Calculated properties

* orthorhombic Si2N2O in Cmc2_1, orthorhombic, N–N defect pair (N_O–N_O), most favourable atomic arrangement for each defect charge: HSE06 (remark: not checked against measurements) lowest principal value of the force dipole tensor at defect charge q = 0 (positive when it dilates the crystal) 3.4 eV, middle principal value of the elastic dipole tensor P_ij at q = 0 (positive = expands the crystal) 5.5 eV, largest principal value of the elastic dipole tensor in charge state 0 (positive for lattice expansion) 12.5 eV
* Si, Te–Te defect pair (Te_Si–Te_Si), most favourable atomic arrangement for each defect charge: HSE06 lowest principal value of the force dipole tensor at defect charge q = 0 (positive when it dilates the crystal) 13.4 eV, middle principal value of the elastic dipole tensor P_ij at q = 0 (positive = expands the crystal) 13.4 eV, largest principal value of the elastic dipole tensor in charge state 0 (positive for lattice expansion) 13.7 eV
* rock-salt TiN in Fm-3m, Ni on Ti's site next to a vacancy of Ti, in the lowest form on its migration path: PBEsol (remark: not checked against measurements) minimum principal component of the elastic dipole tensor (positive = expansive) -7.7 eV, intermediate eigenvalue of the elastic dipole tensor (positive for lattice expansion) -4.4 eV, maximum eigenvalue of the elastic dipole tensor P_ij (positive = expansive) -2.3 eV
* wurtzite ZnO in P63mc, Ag on Zn's site next to a vacancy of Zn, in its lowest form at each charge: HSE06 (remark: not checked against measurements) lowest principal value of the force dipole tensor at defect charge q = 0 (positive when it dilates the crystal) -1.5 eV, middle principal value of the elastic dipole tensor P_ij at q = 0 (positive = expands the crystal) 6.2 eV, largest principal value of the elastic dipole tensor in charge state 0 (positive for lattice expansion) 7.6 eV
* InP, Hf–vacancy defect pair (Hf_In–V_In), lowest-energy structure on the migration pathway: PBEsol (remark: the same calculation in r2SCAN missed its lab check) lowest of the three principal elastic dipole components, charge -2, Fermi level pinned to the VBM (positive = lattice dilation) -11.7 eV, intermediate principal double-force moment of the defect (elastic dipole, positive = expansive), charge -2, Fermi level at the top of the valence band -10.6 eV, most positive principal value of the elastic dipole tensor for charge state -2, Fermi level pinned at the VBM (positive for an expansive defect) -10.3 eV
* alpha-Al2O3, La–Zn defect pair (La_Al–Zn_Al), most favourable atomic arrangement for each defect charge: DD-r2SCAN (remark: not checked against measurements) lowest of the three principal elastic dipole components, charge -1, Fermi level pinned to the VBM (positive = lattice dilation) 20.2 eV, intermediate principal double-force moment of the defect (elastic dipole, positive = expansive), charge -1, Fermi level at the top of the valence band 48.0 eV, most positive principal value of the elastic dipole tensor for charge state -1, Fermi level pinned at the VBM (positive for an expansive defect) 51.9 eV
* cubic Sc2O3 in Ia-3, cubic, Al–F defect pair (Al_Sc–F_O), most favourable atomic arrangement for each defect charge: DD-r2SCAN (remark: not checked against measurements) lowest of the three principal elastic dipole components, charge +1, Fermi level pinned to the VBM (positive = lattice dilation) -11.2 eV, intermediate principal double-force moment of the defect (elastic dipole, positive = expansive), charge +1, Fermi level at the top of the valence band -7.5 eV, most positive principal value of the elastic dipole tensor for charge state +1, Fermi level pinned at the VBM (positive for an expansive defect) -6.0 eV
* baddeleyite-type HfO2, S–Ti defect pair (S_O–Ti_Hf), most favourable atomic arrangement for each defect charge: HSE06 (remark: the supercell may bias an open shell's anisotropy; not checked against measurements) lowest of the three principal elastic dipole components, charge -1, Fermi level pinned to the VBM (positive = lattice dilation) -0.3 eV, intermediate principal double-force moment of the defect (elastic dipole, positive = expansive), charge -1, Fermi level at the top of the valence band 14.1 eV, most positive principal value of the elastic dipole tensor for charge state -1, Fermi level pinned at the VBM (positive for an expansive defect) 18.0 eV
* 4H-SiC in P6_3mc, hexagonal, Ga–Mg defect pair (Ga_Si–Mg_Si), most favourable atomic arrangement for each defect charge: HSE06 (remark: the spin is unsure; not checked against measurements) lowest of the three principal elastic dipole components, charge -1, Fermi level pinned to the VBM (positive = lattice dilation) 15.2 eV, intermediate principal double-force moment of the defect (elastic dipole, positive = expansive), charge -1, Fermi level at the top of the valence band 15.5 eV, most positive principal value of the elastic dipole tensor for charge state -1, Fermi level pinned at the VBM (positive for an expansive defect) 21.4 eV
* MgO, Sc–Ti defect pair (Sc_Mg–Ti_Mg), most favourable atomic arrangement for each defect charge: HSE06 (remark: the supercell may bias an open shell's anisotropy; not checked against measurements) lowest principal value of the force dipole tensor at defect charge q = 0 (positive when it dilates the crystal) 4.8 eV, middle principal value of the elastic dipole tensor P_ij at q = 0 (positive = expands the crystal) 9.7 eV, largest principal value of the elastic dipole tensor in charge state 0 (positive for lattice expansion) 11.6 eV
* AlAs, Au interstitial defect (Au_i), lowest-energy structure on the migration pathway: r2SCAN (remark: a rival form or path lies close; not checked against measurements) lowest of the three principal elastic dipole components, charge +1, Fermi level pinned to the VBM (positive = lattice dilation) 8.0 eV, intermediate principal double-force moment of the defect (elastic dipole, positive = expansive), charge +1, Fermi level at the top of the valence band 9.5 eV, most positive principal value of the elastic dipole tensor for charge state +1, Fermi level pinned at the VBM (positive for an expansive defect) 9.5 eV
* A-type La2O3, Ge–Zr defect pair (Ge_La–Zr_La), most favourable atomic arrangement for each defect charge: r2SCAN (remark: not checked against measurements) lowest of the three principal elastic dipole components, charge +2, Fermi level pinned to the VBM (positive = lattice dilation) -20.2 eV, intermediate principal double-force moment of the defect (elastic dipole, positive = expansive), charge +2, Fermi level at the top of the valence band -16.6 eV, most positive principal value of the elastic dipole tensor for charge state +2, Fermi level pinned at the VBM (positive for an expansive defect) 4.8 eV